perovskite CeFeO3 was studied in HSE06, where its ΔE_f equals -2.74 eV/atom.
Within r2SCAN, the manganese vanadium oxide MnVO4 (Cmmm) is found to have a ΔE_f of -2.33 eV/atom.